crystal; symmetry; case; method; calculated bandgap [eV]
AlPb2TaO6; I4/m; at 6 GPa; HSE06; 3.8